When B1 lead(II) selenide (uniaxial strain ∥ [111]: -1.2%) is calculated with PET-OMAD-S (machine-learned potential), the ΔE vs. the undeformed cell is 0.353 meV atom⁻¹ and the uniaxial stress (tension positive) is -0.325 GPa.
When calcium peroxide (CaO<sub>2</sub>) (Cmcm) (-3% isotropic strain within the (001) plane) is calculated with PET-OMat-S (machine-learned potential), the ΔE vs. the undeformed cell is 12.69 meV atom⁻¹ and the mean in-plane normal stress in the tension-positive convention is -5.095 GPa.
When Cu2GaBTe4 (I-4) (-0.5% uniaxial strain parallel to [100]) is calculated with SevenNet-l3i5+D3(BJ) (machine-learned potential), the ΔE vs. the undeformed cell is 0.078 meV atom⁻¹ and the uniaxial stress (tension positive) is -0.197 GPa.
We ran MACE-MPA-0 (machine-learned potential) on SSc<sub>2</sub>Te (P6<sub>3</sub>/mmc) (-1.2% isotropic strain within the (0001) plane) and found that its ΔE vs. the undeformed cell is 2.672 meV atom⁻¹ and its mean in-plane normal stress in the tension-positive convention is -1.721 GPa.
We ran r²SCAN+D3(BJ) on pyrophyllite dehydroxylate (Al<sub>2</sub>O<sub>11</sub>Si<sub>4</sub>) (+0.75% isotropic strain within the (001) plane) and found that its ΔE vs. the undeformed cell is 1.318 meV atom⁻¹ and its mean in-plane normal stress in the tension-positive convention is 2.240 GPa.
When Ba<sub>4</sub>BiOP (I4mm) ([100]–[001] shear strain: +2.25%) is calculated with SevenNet-l3i5+D3(BJ) (machine-learned potential), the ΔE vs. the undeformed cell is -1.284 meV atom⁻¹ and the shearing stress (τ) is -0.009 GPa.
When Pb<sub>4</sub>SSe<sub>2</sub>Te (P2/m) (-1.6% isotropic strain within the (001) plane) is calculated with optB88-vdW, the ΔE vs. the undeformed cell is 3.459 meV atom⁻¹ and the mean in-plane normal stress in the tension-positive convention is -1.141 GPa.
When BaO<sub>8</sub>SSeSr (P3m1) (+1% biaxial strain in (10-10), no Poisson relaxation) is calculated with r2SCAN, the ΔE vs. the undeformed cell is 1.103 meV atom⁻¹ and the mean in-plane normal stress in the tension-positive convention is 1.011 GPa.